{"formula": "ordered Hf0.5Zr0.5O2", "sg": "Pc", "case": "Sc replacing Hf next to La replacing Zr, polar orthorhombic phase, Hf and Zr in alternate (001) planes, charge -1, spin 1/2, about C1 symmetry, nucleus: O with 2 Zr at 2.04 to 2.17 Å and 1 Hf at 2.14 Å, 4.64 Å from the atom with the most spin", "xc": "HSE", "remark": "this charge is never the stable one", "isotropic hyperfine parameter a for ¹⁷O [MHz]": -2.36, "anisotropic part b of the ¹⁷O hyperfine interaction (A∥ = a_iso + 2b) [MHz]": -2.80, "¹⁷O CQ [MHz]": 1.38, "quadrupolar asymmetry parameter ηQ": 0.81, "site spin magnetisation (Voronoi-cell integration) [electrons]": 0.015, "local p-channel spin population (PAW-sphere projection) [electrons]": 0.013}
{"formula": "aqueous species Cu(C6H4N3)2⁻", "case": "linear, singlet, ligand bound by 2 ring N; ligand, in any protonation state: benzotriazole", "xc": "B3LYP-D4/C-PCM with no outer waters", "r(Cu–N_ring) [Å]": 1.879}
{"formula": "rutile TiO2", "case": "Ir replacing Ti, M_tot = 2 μ_B at q = +1, M_tot = 1 μ_B at q = 0", "xc": "HISS", "remark": "depends on the cell's size; such values missed their lab check", "photoluminescence linewidth at 0 K for recombination of a conduction-band electron with the defect in charge state +1 [eV]": 0.55}
{"formula": "C-type Y2O3", "case": "Be at an interstitial site, in the lowest-energy configuration along its migration path", "xc": "GGA-PBEsol", "remark": "a rival form or path lies close; not checked against measurements", "ΔV_rel (q = +2, EF = EV) [Å^3]": 7.4, "relaxation volume for q = +2, EF at the CBM [Å^3]": 15.6}
{"formula": "β-Si3N4(0001) with 6.0 NH2 and 6.0 NH per nm²", "case": "band of the antisymmetric Si-N stretch of NH2 bonded to two Si (one mode per cell) at the reacting site before the step N-MoCl4* + NH3 → N-MoCl3(NH2)* + HCl (earlier: MoCl5 binds at N-H and loses Cl as HCl; one surface proton had also moved), 1.5 nm² cell", "xc": "GGA-PBEsol", "average bond length for the stretching mode [Å]": 1.829}
{"formula": "a-InGaO (In:Ga = 1:5)", "case": "O atom (bonded to 3 Ga; 3.29 Å from the defect) at an O vacancy holding one H (charge -1; as H on metal; the missing O was bonded to 3 Ga; nearest metals Ga at 1.8 Å, Ga at 1.8 Å, Ga at 2.0 Å, Ga at 3.3 Å and Ga at 3.6 Å)", "xc": "HSE06 on r²SCAN geometries", "remark": "such values missed their lab check; a learned potential made the glass; metals trap two of the electrons, and in HSE06 such forms are almost never as stable as charge +1", "electric quadrupole coupling constant C_Q of the O-17 nucleus [MHz]": 4.36}
{"formula": "As vacancy near the heterointerface of In0.5Ga0.5As grown pseudomorphically on InP(001)", "case": "In0.5Ga0.5As side of interface 1, d = 3.7 Å, NN = 2 Ga + 2 In", "xc": "r²SCAN", "remark": "one site in one model; the defect moves or rebonds away from this site; not converged with the cell's size; the same calculation in HSE06 missed its lab check", "effective U for charge state -2 [eV]": -0.16}
{"formula": "amorphous SrTiO3", "case": "reaction Ti-O + NH3 → Ti-NH2 + H-O of one molecule with one Ti-O bond, lowest found in a search over such bonds", "xc": "r²SCAN+rVV10", "remark": "this method missed its lab check on reaction energies; a learned potential made the glass; the search is unsure in glasses with a metal; the attacked bond doesn't fully break", "energy of reaction from the separated gas molecule and glass, negative when energetically favored [eV]": -0.09}
{"formula": "SiO2(101) (α-cristobalite, 4.9 OCH3 nm⁻²)", "case": "Al atom (in CH3AlCl; bonded to C and Cl, and to 2 O of the surface) of reacted AlMe2Cl (split into CH3AlCl (on O) and C2H6 (with CH3 from the slab, with no bond to the surface)), θ = 0.61 nm⁻²", "xc": "PBEsol ΔSCF on r²SCAN+rVV10 geometries", "remark": "its lab check passed, but had no case like this; its calibration, in a metal, may not carry over; other products may be lower", "Al 2p3/2 binding energy (referenced to the vacuum level of the adsorbate-free surface, calibrated to one measured line) [eV]": 78.59}
{"formula": "a-HfO2-coated WS2 monolayer", "case": "O atom (bonded to 1 H at 0.96 Å and 3 Hf at 2.22 to 2.33 Å; bonded to the added H; 6.0 Å into the amorphous HfO2 from the interface) at interstitial H (charge +1; 5.8 Å into the amorphous HfO2 from the interface) in a stack", "xc": "r²SCAN ΔSCF on HSE06+D3(BJ) geometries", "remark": "atoms' shifts narrowly missed their lab check; one small model of the interface", "change in the same atom's O 1s binding energy on introducing the defect [eV]": 2.41}
{"formula": "amorphous phase of In-Ga-Zn-O with 1:2:1 cation stoichiometry", "case": "O atom (neighbours Ga at 1.83 Å (which has 4 O), Ga at 1.85 Å (5 O), Zn at 1.97 Å (4 O), Ga at 2.31 Å (4 O); 3.03 Å from the defect) at an O vacancy (charge 0; the missing O was bonded to 1 In and 2 Ga; nearest metals Ga at 1.5 Å, Ga at 1.6 Å, In at 2.3 Å, Zn at 2.9 Å and Zn at 2.9 Å), broadened by 1 eV, energy scale aligned to the experimental peak of ZnO", "xc": "r²SCAN with half a core hole", "remark": "not checked against measurements; a learned potential made the glass", "σ_peak (O K-edge absorption, 1st of 3 peaks) [Mb]": 1.13, "σ_abs at O K-edge peak 2 of 3 [Mb]": 1.00, "σ_abs at the 3rd of 3 O K-edge peaks [Mb]": 0.69}
{"formula": "wurtzite ZnO", "sg": "P63mc", "case": "Pt on Zn's site, charge -1, spin 1/2, about Cs symmetry, nucleus: O with 3 Zn at 1.90 to 2.01 Å and 1 Pt at 2.04 Å, 2.04 Å from the atom with the most spin, mean of 2 alike", "xc": "r²SCAN on HSE06 geometries", "remark": "in a test radical the isotropic part was over 25% off the all-electron value", "isotropic hyperfine parameter a for ¹⁷O [MHz]": -9.19, "anisotropic part b of the ¹⁷O hyperfine interaction (A∥ = a_iso + 2b) [MHz]": -6.77}
{"formula": "reaction Ti(N(CH3)2)2Cl2* → Ti(N(CH3)2)2Cl* + Cl* on Al-terminated γ-TiAl(110) precovered with 17.5 Al per nm²", "case": "cell cross-section 1.37 nm^2", "xc": "harmonic transition-state theory on optB88-vdW//rev-vdW-DF2", "remark": "the same calculation in rev-vdW-DF2 missed its lab check on clean surfaces' barriers; may be too fast, as any rise to the separated fragments isn't counted", "lg(k_fwd/s⁻¹) at 200 °C": 11.0, "lg(k_fwd/s⁻¹) at 300 °C": 11.4, "lg(k_fwd/s⁻¹) at 400 °C": 11.7, "base-10 logarithm of the reactive sticking coefficient at 300 °C": 0.0}
{"formula": "Mg3CdTe4", "sg": "P-43m", "case": "interstitial Mo, an ordered alloy", "xc": "r²SCAN+rVV10 with HSE06 band edges", "remark": "a lower state may be missing; such peaks were too low in GaN", "luminescence peak if a centre of charge +2 captures an electron radiatively [eV]": 1.13}
{"formula": "aluminum nitride AlN", "case": "Al vacancy next to Ga replacing Al, charge 0, spin 3/2, about Cs symmetry, nucleus: N with 3 Al at 1.86 to 1.88 Å, with the most spin, mean of 2 alike", "xc": "HSE", "local p-channel spin population (PAW-sphere projection) [electrons]": 0.454}
{"formula": "Si-O bond breaking by H3PO4(aq) plus H3O⁺(aq) in SiO2 modeled as a Si(OH)3-OSi(OH)3 cluster", "case": "associative alternative to the most favorable pathway found, 1 M etchant as a preformed complex, 3 added explicit waters", "xc": "r²SCAN-D4/SMD//B3LYP-D4", "remark": "this method missed its lab check", "free energy of activation ΔG_act (25 °C, max. rise from reactants or any prior minimum) [kJ mol⁻¹]": 72.8}